Simulation summary

| Crystal | Space group | Case | Method | Lattice constant a [Å] | Lattice constant c [Å] | Density [g/cm³] | Mean distance to the nearest neighbour [Å] | Shortest distance from S to its first shell of neighbours [Å] | Longest distance from S to its first shell of neighbours [Å] |
|---|---|---|---|---|---|---|---|---|---|
| trigonal ordered SnS0.5Se1.5 | P-3m1 | P = 1 GPa | r²SCAN+D3(BJ) | 3.770 | 23.98 | 5.698 | 2.662 | 2.601 | 2.601 |